monoclinic C$_{24}$H$_{14}$O (space group P2$_{1}$) was studied in r2SCAN+rVV10, where its calculated band gap equals 2.1 eV.
orthorhombic Ba$_{2}$MnO$_{4}$ (space group Pnma) was studied in HSE06, where its calculated band gap equals 2.4 eV.
Within r2SCAN, orthorhombic LiCaGe (space group Pnma) is found to have a calculated band gap of 0.0 eV.
Within r2SCAN+rVV10, monoclinic Ba$_{2}$InGa$_{2}$As$_{4}$ (space group C2/m) is found to have a calculated band gap of 0.0 eV.